A 2D sheet of ordered ZrSe$_{0.5}$Te$_{1.5}$ (space group Pm) (1 layer) was studied in HSE06+D3(BJ), where its E$_{vac}$ − E$_{F}$ equals 4.9 eV.
Within r2SCAN meta-GGA, a zinc-for-gold substitution in Au$_{2}$Cs$_{3}$I (space group P4/mmm) (12.5% Zn) is found to have a calculated occupied-unoccupied gap of 0.000 eV.
Within evGW0@r2SCAN, ordered PbS$_{0.25}$Se$_{0.25}$Te$_{0.5}$ (space group R-3m) is found to have a calculated largest energy gap near the Fermi level of 0.807 eV and a calculated occupied-unoccupied gap of 0.807 eV.
Within SCAN, GeSi$_{7}$TaW$_{3}$ (space group P4mm) is found to have a density of electronic states g(E) within roughly 0.4 eV on either side of the Fermi level of 0.226 states/eV per atom.
Within DFT-LDA, the (1 0 0) face of Ge$_{2}$Ru$_{2}$Yb (space group I4/mmm) (8.4 Å film) (remark: doubtful: it includes the strain energy of another functional's geometry) is found to have a specific surface energy of 2.1 J m⁻².
A cadmium-for-lithium substitution in AcBi$_{2}$KLi$_{2}$ (space group P-3m1) (1 in 8) was studied in r2SCAN meta-GGA (remark: doubtful), where its substitutional energy equals 1.1 eV.
Bi$_{4}$Cl$_{4}$SSe$_{3}$ (space group Pm) was studied in r2SCAN+D3(BJ), where its crystal density equals 6.245 g/cm³, its average nearest-neighbor distance ⟨d$_{NN}$⟩ equals 2.790 angstrom, its unit-cell parameter a equals 7.212 angstrom, its unit-cell edge length b equals 4.006 angstrom, its unit-cell edge length c equals 11.47 angstrom and its conventional unit-cell parameter β equals 90.20 °.
Neutral antisite gold on the iron sublattice in AuFeSc$_{2}$ (space group P4/mmm) (32-atom cell, from the pure elements) was studied in BEEF-vdW (remark: doubtful: it includes the strain energy of another functional's geometry), where its formation energy E$_{f}$ equals -0.4 eV.
Within HISS, the (11-20) face of AuIn$_{2}$Ni (space group P-3m1) (6.2 Å film) (remark: doubtful: it includes the strain energy of another functional's geometry) is found to have a specific surface energy of 1.0 J m⁻².
Within PET-OMAD-S (machine-learned potential), a neutral vacant tin site in Cu$_{2}$HgSe$_{3}$SnTe (space group Cm) (32-atom cell, from the pure elements) is found to have a formation energy E$_{f}$ of 2.3 eV.
A (10-11)-oriented film of AlP$_{3}$ (about 10 Å thick) was studied in HSE06 hybrid DFT, where its calculated E$_{g}$^dir equals 1.460 eV.
Within r2SCAN+D3(BJ), Mo$_{2}$Se$_{6}$Ta (space group Cm) is found to have a density of electronic states g(E) within roughly 0.4 eV on either side of the Fermi level of 0.337 states/eV per atom.